Computed values

## intermetallic AuSn (P21/m, No. 11)
r²SCAN results
plasma frequency: 8.39 eV
rms Fermi velocity: 12.2 ×10⁵ m/s
resistivity times mean free path: 8.89 ×10⁻¹⁶ Ω m²
lowest plasma frequency: 7.83 eV
highest plasma frequency: 8.73 eV
resistivity times mean free path along best axis: 8.26 ×10⁻¹⁶ Ω m²

## intermetallic Ca2Ag3Zn4Al (P-4m2, No. 115)
r²SCAN results
energy of formation: -0.21 eV per atom

## intermetallic HfRhAl (Pnma, No. 62)
r²SCAN results
permittivity at 633 nm (ε1): 1.3
permittivity at 633 nm (ε2): 21

## intermetallic Pd8CuAl2 (C2/m, No. 12)
r²SCAN results
field gradient Vzz (Cu): -0.50 ×10²¹ V/m²
field gradient's asymmetry (Cu): 0.18
quadrupole coupling size (Cu): 2.69 MHz
highest NQR line (Cu): 1.35 MHz
field gradient Vzz (Al): -1.07 ×10²¹ V/m²
field gradient's asymmetry (Al): 0.36